First-principles data

We ran r²SCAN on trigonal ordered Sr0.5Ca0.5CuSb (No. 164) and found that its V_zz(Sr) is -0.94 ×10²¹ V/m², its electric field gradient asymmetry η at the strontium nucleus is 0.00, its Sr quadrupolar coupling magnitude is 6.92 MHz, its highest zero-field quadrupole resonance frequency of the Sr nuclei is 1.15 MHz, its V_zz(Ca) is -0.17 ×10²¹ V/m² and its electric field gradient asymmetry η at the calcium nucleus is 0.00.
When cubic Y-Sc-Ga-Al compound YScGaAl (No. 216) is calculated with r²SCAN, the plasma frequency ω_p is 3.88 eV, the Fermi velocity v_F (rms) is 5.62 ×10⁵ m/s and the λ × ρ_0 is 20.5 ×10⁻¹⁶ Ω m².
When Ce3CCl5 (C2/c) is calculated with HSE06, the computed band gap E_g is 3.22 eV.
When monoclinic FeAs3O9 (No. 9) is calculated with r2SCAN+U, the C46 is 0.4 GPa.
When monoclinic Rb2Ni2PoO6 (No. 12) is calculated with HSE06, the computed band gap E_g is 2.56 eV.
When Rb2CeP2S7 (C2) is calculated with r2SCAN+rVV10, the volume per atom is 27.8 Å³/atom.
When monoclinic La-Cu-Zn compound La2CuZn2 (No. 12) is calculated with r²SCAN, the unscreened plasma energy of the conduction electrons is 2.84 eV, the lowest of the three principal unscreened plasma energies is 2.54 eV, the energy of the lowest-lying plasmon is 12.13 eV, the localized surface plasmon resonance quality factor −ε_1/ε_2 at 633 nm is 0.42, the opaque-surface solar absorptance α_sol is 35 % and the light transmittance τ_v of a 10 nm layer is 24 %.
We ran r2SCAN shifted to the HSE06 gap on orthorhombic NaLi2AsS4 (No. 31) and found that its n(0) is 2.06, its optical permittivity ε_opt is 4.24, its 589 nm refractive index is 2.14, its birefringence in the long-wavelength limit is 0.013, its Δn(589 nm) is 0.018 and its Abbe value is 18.